tetragonal KHI$_2$ (space group I4/mcm) | HISS | calculated energy gap 5.08 eV